Formula	Space group	Case	Method	Remark	Result
Sr2(O2)F2	C2/m	(110) surface, ending in SrF over O	r²SCAN	-	surface formation energy 0.75 J/m^2
tetragonal barium zirconate	I4/mcm	interstitial H (H_i)	HSE06	-	(+/-) thermodynamic transition level above the valence band edge 3.98 eV; (+/-) thermodynamic transition level below the conduction band edge 0.71 eV
Cs3(B12H12)Cl	R-3m	(01-12) surface, ending in half a plane of Cs2H4 over H, from the bulk band edges	HSE06	-	conduction band minimum below the vacuum level 0.04 eV
ZnAlSbTe	R3m	Al on Zn's site, in the growth that favours it most	r2SCAN+rVV10 with HSE06 band edges	-	energy of formation for net charge +1 with the electron chemical potential at the VBM -0.53 eV; energy of formation for net charge -1 with the electron chemical potential at the VBM 3.01 eV
α-quartz SiO2	P3221	Zr on Si's site next to Zr on Si's site	HSE06	-	magnetic moment (q = +1) 1 Bohr magnetons; magnetic moment (q = 0) 0 Bohr magnetons; magnetic moment (q = -1) 1 Bohr magnetons
tetragonal MgBeSe2	I-42d	Be interstitial (Be_i)	r2SCAN with HSE06 band edges	-	emission linewidth at 300 K for hole capture by the 0 charge state 0.63 eV
MoP	P-6m2	dilute Ag solute	r²SCAN	it replaces Mo	solution energy referenced to the solute chemical potential at saturation 2.25 eV; solute relaxation volume 6.4 Å³ per solute atom; strongest impurity–vacancy binding energy (vacancy on a neighbouring site) 0.44 eV
Ca4Si2O7F2	P21/c	Mn on Ca's site, site 4e at 0.03 0.08 0.32	r2SCAN with HSE06 band edges	-	number of unpaired electrons in the +2 charge state 3; number of unpaired electrons in the +1 charge state 4; number of unpaired electrons in the 0 charge state 5